First-principles data

crystal & case & method & remark & shift of the onset of the O K-edge absorption (relative to the same atom without the defect) [eV] & shift of the centroid of the O K-edge absorption (relative to the same atom without the defect) [eV] \\
\hline
amorphous InGaZnO4 of low density (5.24 g/cm³) & O atom (neighbours Zn at 1.93 Å (which has 3 O), In at 2.11 Å (5 O), In at 2.14 Å (5 O); 3.42 Å from the defect) at an O vacancy (charge +2; the missing O was bonded to 2 Ga and 1 Zn; nearest metals Ga at 2.2 Å, Zn at 2.3 Å, Ga at 2.6 Å, Zn at 3.0 Å and Ga at 3.3 Å) & LAK with a full core hole on r2SCAN geometries & such values missed their lab check; a learned potential made the glass; the structure isn't a minimum in HSE06; includes a lasting rearrangement of the glass & -0.45 & 0.12 \\
amorphous InGaZnO_x (In/Ga/Zn molar ratio 2/1/3) & O atom (of a hydroxyl; neighbours Zn at 2.05 Å (which has 4 O), In at 2.20 Å (6 O), In at 2.50 Å (6 O); H at 0.970 Å; 0.97 Å from the defect) at interstitial H (charge +1; as a hydroxyl; nearest metals Zn at 2.4 Å, In at 2.5 Å, Zn at 2.7 Å, In at 2.7 Å and Ga at 3.0 Å) & r2SCAN with half a core hole & such values missed their lab check; a learned potential made the glass; includes a lasting rearrangement of the glass & 1.85 & 1.11 \\
a-InZnO (In:Zn = 2:1) & O atom (of a hydroxyl; neighbours Zn at 2.05 Å (which has 5 O), In at 2.20 Å (6 O); H at 0.969 Å; 0.97 Å from the defect) at interstitial H (charge +1; as a hydroxyl; nearest metals Zn at 2.4 Å, In at 2.6 Å, In at 2.8 Å, In at 2.8 Å and In at 3.4 Å) & LAK with a full core hole on r2SCAN geometries & such values missed their lab check; a learned potential made the glass; includes a lasting rearrangement of the glass & 1.35 & 0.97 \\
a-GaZnO (Ga:Zn = 1:1) & O atom (of a hydroxyl; neighbours Ga at 1.85 Å (which has 4 O), Ga at 1.88 Å (4 O); H at 1.028 Å; 1.03 Å from the defect) at interstitial H (charge +1; as a hydroxyl; nearest metals Ga at 2.4 Å, Ga at 2.5 Å, Ga at 2.5 Å, Zn at 2.6 Å and Zn at 2.7 Å) & r2SCAN with half a core hole & such values missed their lab check; a learned potential made the glass & 2.48 & 1.87 \\
amorphous InGaZnO_x (In/Ga/Zn molar ratio 1/2/1) & O atom (of a hydroxyl; neighbours Ga at 1.87 Å (which has 4 O), Zn at 2.02 Å (4 O); H at 0.970 Å; 0.97 Å from the defect) at interstitial H (charge +1; as a hydroxyl; nearest metals Ga at 2.5 Å, Zn at 2.5 Å, Zn at 2.6 Å, In at 2.8 Å and Ga at 3.0 Å) & r2SCAN with a full core hole & such values missed their lab check; a learned potential made the glass & 1.79 & 0.87 \\
a-GaZnO (Ga:Zn = 2:1) & O atom (neighbours Ga at 1.91 Å (which has 3 O), Zn at 1.94 Å (4 O), Zn at 2.11 Å (4 O), Zn at 2.13 Å (4 O); 2.37 Å from the defect) at an O vacancy (charge 0; the missing O was bonded to 2 Ga and 1 Zn; nearest metals Ga at 1.4 Å, Ga at 1.5 Å, Zn at 2.1 Å, Zn at 3.1 Å and Ga at 3.1 Å) & r2SCAN with half a core hole & such values missed their lab check; a learned potential made the glass & -0.50 & -0.19 \\
amorphous In-Ga-Zn oxide (In:Ga:Zn = 1:3:6) & O atom (neighbours Ga at 1.92 Å (which has 4 O), Ga at 2.00 Å (4 O), Zn at 2.06 Å (4 O), Zn at 2.26 Å (4 O); 2.39 Å from the defect) at an O vacancy (charge +2; the missing O was bonded to 1 Ga and 3 Zn; nearest metals Ga at 2.0 Å, Zn at 2.1 Å, Zn at 2.7 Å, Zn at 2.8 Å and Ga at 3.4 Å) & LAK with a full core hole on r2SCAN geometries & such values missed their lab check; a learned potential made the glass & 0.28 & -0.25 \\
amorphous InGaZnO_x (In/Ga/Zn molar ratio 3/2/1) & O atom (neighbours In at 2.18 Å (which has 5 O), In at 2.26 Å (6 O), In at 2.28 Å (6 O), In at 2.32 Å (5 O); 2.53 Å from the defect) at an O vacancy (charge +2; the missing O was bonded to 4 In; nearest metals In at 2.3 Å, In at 2.4 Å, In at 2.6 Å, In at 2.7 Å and Ga at 3.3 Å) & r2SCAN with a full core hole & such values missed their lab check; a learned potential made the glass; the structure isn't a minimum in HSE06 & -0.15 & 0.05 \\
amorphous Ga$_{2}$O$_{3}$ (a-Ga$_{2}$O$_{3}$) & O atom (of a hydroxyl; neighbours Ga at 1.96 Å (which has 5 O), Ga at 2.05 Å (6 O), Ga at 2.14 Å (5 O); H at 0.992 Å; 0.99 Å from the defect) at interstitial H (charge +1; as a hydroxyl; nearest metals Ga at 2.4 Å, Ga at 2.4 Å, Ga at 2.5 Å, Ga at 2.5 Å and Ga at 2.6 Å) & r2SCAN with half a core hole & such values missed their lab check; a learned potential made the glass & 1.87 & 1.01 \\
amorphous InGaZnO_x (In/Ga/Zn molar ratio 2/3/1) & O atom (of a hydroxyl; neighbours Ga at 1.88 Å (which has 4 O), In at 2.22 Å (5 O); H at 0.978 Å; 0.98 Å from the defect) at interstitial H (charge +1; as a hydroxyl; nearest metals Ga at 2.3 Å, Zn at 2.5 Å, In at 2.6 Å, Ga at 3.0 Å and In at 3.2 Å) & LAK with a full core hole on r2SCAN geometries & such values missed their lab check; a learned potential made the glass & 1.97 & 0.44 \\
a-InZnO (In:Zn = 1:1) & O atom (neighbours Zn at 2.02 Å (which has 5 O), In at 2.17 Å (5 O), In at 2.18 Å (5 O), Zn at 2.29 Å (4 O); 2.66 Å from the defect) at an O vacancy (charge 0; the missing O was bonded to 2 In and 2 Zn; nearest metals In at 1.7 Å, In at 2.0 Å, Zn at 2.1 Å, Zn at 2.5 Å and In at 3.6 Å) & LAK with a full core hole on r2SCAN geometries & such values missed their lab check; a learned potential made the glass & -0.12 & -0.18 \\
amorphous InGaZnO_x (In/Ga/Zn molar ratio 1/1/2) & O atom (neighbours Ga at 1.92 Å (which has 4 O), Zn at 1.97 Å (4 O), Zn at 1.99 Å (4 O), Zn at 2.05 Å (4 O); 2.48 Å from the defect) at an O vacancy (charge +2; the missing O was bonded to 1 In and 3 Zn; nearest metals Zn at 2.0 Å, Zn at 2.0 Å, Zn at 2.3 Å, In at 2.4 Å and In at 3.3 Å) & r2SCAN with a full core hole & such values missed their lab check; a learned potential made the glass; includes a lasting rearrangement of the glass & -0.10 & -0.21 \\
a-GaZnO (Ga:Zn = 1:2) & O atom (neighbours Ga at 1.83 Å (which has 5 O), Zn at 1.92 Å (4 O), Zn at 1.93 Å (3 O); 2.93 Å from the defect) at an O vacancy (charge 0; the missing O was bonded to 1 Ga and 3 Zn; nearest metals Zn at 1.4 Å, Zn at 1.8 Å, Zn at 1.8 Å, Ga at 3.2 Å and Zn at 3.2 Å) & r2SCAN with half a core hole & such values missed their lab check; a learned potential made the glass; includes a lasting rearrangement of the glass & 0.36 & 0.00 \\